Simulation summary

tetragonal perovskite BaTiO₃, point defect Nb_{Ba}
functional: r2SCAN with HSE06 band edges + a polaron self-interaction correction
remark: the perfect host is probably unstable at 0 K; such peaks were too low in GaN
emission peak energy for radiative hole capture in charge state +2: 1.58 eV